Simulation summary

Ta5Si3 (Fmmm), substitutional antimony on the tantalum site (4-fold site), 1/20 substitution; r2SCAN; density of states within about 0.4 eV of the Fermi energy: 0.375 states/eV per atom
La2Pd4GaAl3 (C222), neutral Pd vacancy (site 1 of 3), 30-atom cell, from the pure elements; HSE06 (remark: doubtful: it includes the strain energy of another functional's geometry); formation energy: 1.94 eV
BaI2O6 (C2/c), substitutional chlorine on the oxygen site (site 3 of 3), 1/24 substitution; PBEsol (remark: doubtful); net spin magnetization integrated over the cell: 0.333 μ_B; maximum site-projected spin moment: 0.048 μ_B
Ca6PtO8 (Fm-3m); WC; calculated maximum gap around the Fermi energy: 1.873 eV; calculated energy gap between occupied and unoccupied states: 1.873 eV
MgTaIr2(110) surface (P4/mmm), 8.5 Å thick layer; PBEsol; surface energy σ: 2.41 J/m²
Pd3In7 (Im-3m), substitutional tin on the indium site (4-fold site), 1/28 substitution; AM05 (remark: doubtful: it includes the strain energy of another functional's geometry); substitution energy: 0.14 eV
Hf4In2BN (P-3m1), substitutional lead on the indium site, 1/8 substitution; rev-vdW-DF2 (remark: doubtful: it includes the strain energy of another functional's geometry); substitution energy: 0.31 eV
Ag4Zn3(100) surface (I4/mmm), 6.1 Å thick layer; PBEsol (remark: doubtful: the cells may differ in a second way, such as a distortion that only some of them made, so their differences needn't come from the stated change); vacuum work function: 4.31 eV
Zr2TaWC4 (P2/m), neutral carbon vacancy (next to 1 Ta, 2 W and 3 Zr), 32-site supercell, all Δμ = 0 relative to the elemental phases; PBEsol; formation energy: 0.24 eV
Ca5Ir3O12 (P-62m), Na substituting for Ir, 1 in 6; SCAN; density of states within about 0.4 eV of the Fermi energy: 0.544 states/eV per atom
Sc5HfN4, slab cut parallel to the (100) plane, ~13 Å thick, indexed on the ordered crystal's axes, outermost Sc replaced by Bi; r2SCAN; density of states within about 0.2 eV of the Fermi energy: 0.207 states/eV per atom
TiSn3S4Se4 (Pm), neutral S vacancy (site 1 of 4), 24-atom cell, from the pure elements; N12 (remark: doubtful: it includes the strain energy of another functional's geometry); formation energy: 1.10 eV
Sn4GeSiC2 (Pm); PET-OMat-S (machine-learned potential); bulk modulus B_0: 45 GPa
SrLaSi3 (Cmcm); PBEsol; density of states within about 0.2 eV of the Fermi energy: 0.553 states/eV per atom
Pd7InSb2As2 (C2/m), neutral As-on-Pd antisite (12-fold site), 48-atom cell; r2SCAN; density of states within about 0.4 eV of the Fermi energy: 0.335 states/eV per atom
PbPo (Fm-3m), (001) surface, 16.4 Å film; r2SCAN; ionisation energy: 4.62 eV